First-principles data

Pd4Au3Ga2 in C2/m | r²SCAN | mean imaginary dielectric constant ε₂ due to interband transitions at wavelengths of 800 to 2500 nm: 31
Ti2Ru5GaB2 in P4/mbm, No. 127 | r²SCAN | mean imaginary dielectric constant ε₂ due to interband transitions at wavelengths of 800 to 2500 nm: 26
TiRu5Ga4 in P4/mmm, No. 123 | r²SCAN | mean imaginary dielectric constant ε₂ due to interband transitions at wavelengths of 800 to 2500 nm: 17
Y3Cu2Si3 in Cmcm, No. 63 | r²SCAN | mean imaginary dielectric constant ε₂ due to interband transitions at wavelengths of 800 to 2500 nm: 26
Ti3Ir2Au3 in P-62m | r²SCAN | mean imaginary dielectric constant ε₂ due to interband transitions at wavelengths of 800 to 2500 nm: 41
Hf2AgZn16 in R3m, No. 160 | r²SCAN | mean imaginary dielectric constant ε₂ due to interband transitions at wavelengths of 800 to 2500 nm: 41
Hf4ZnP in I422 | r²SCAN | mean imaginary dielectric constant ε₂ due to interband transitions at wavelengths of 800 to 2500 nm: 34
Sn3AsTeSe in P21/m | r²SCAN+rVV10 | mean imaginary dielectric constant ε₂ due to interband transitions at wavelengths of 800 to 2500 nm: 20
BaCaAgZn in F-43m | r²SCAN | mean imaginary dielectric constant ε₂ due to interband transitions at wavelengths of 800 to 2500 nm: 27
Pd8Sn2As in P4/mmm, No. 123 | r²SCAN | mean imaginary dielectric constant ε₂ due to interband transitions at wavelengths of 800 to 2500 nm: 46
Nb4SnC2N in P-6m2, No. 187 | r²SCAN | mean imaginary dielectric constant ε₂ due to interband transitions at wavelengths of 800 to 2500 nm: 43
CaZn2AlSi in Imm2, No. 44 | r²SCAN | mean imaginary dielectric constant ε₂ due to interband transitions at wavelengths of 800 to 2500 nm: 15
Ir4Au2B3 in Amm2 | r²SCAN | mean imaginary dielectric constant ε₂ due to interband transitions at wavelengths of 800 to 2500 nm: 33
CaRu2Al10 in Cmcm | r²SCAN | mean imaginary dielectric constant ε₂ due to interband transitions at wavelengths of 800 to 2500 nm: 31
Sc2Mn5B4 in Fmmm, No. 69 | r²SCAN | mean imaginary dielectric constant ε₂ due to interband transitions at wavelengths of 800 to 2500 nm: 32
HfZrCu2Si4 in P4mm, No. 99 | r²SCAN | mean imaginary dielectric constant ε₂ due to interband transitions at wavelengths of 800 to 2500 nm: 24